Simulation summary

| formula | system | theory | remark | average length of the stretching bonds [Å] |
|---|---|---|---|---|
| α-cristobalite SiO₂(101) surface with 4.9 single silanol groups per nm² | band of the Si-O stretch of OH bonded to Si (mixed with the motion of the slab's own bonds; 5 modes per cell) at the reacting site after the step O-SiMe3* + Si2Cl6 → O-Si(SiCl3)Cl2* + SiMe3Cl (earlier: SiMe3(NMe2) binds at O-H and loses NMe2 as HNMe2; SiCl3 = trichlorosilyl), cell covering 1.6 square nanometres | DFT-PBEsol | the product may have lower forms | 1.631 |